Calculated properties

- LaAu4Zn3 (P4/mmm): HSE06 near-Fermi-level density of states (DOS, window half-width ≈ 0.2 eV) 0.366 states/eV per atom
- Ir5GaAl4 (P4/mmm), +4.5% shear strain between [110] and [001]: rSCAN near-Fermi-level density of states (DOS, window half-width ≈ 0.2 eV) 0.286 states/eV per atom, strain energy E<sub>s</sub> 10.47 meV/atom, shear component of the stress tensor 5.537 GPa